Simulation summary

At the rev-vdW-DF2 level, ZnSiN2 (R3m) (-1% biaxial strain in the (10-10) plane) shows a mean atomic volume of 10 Å³ per atom.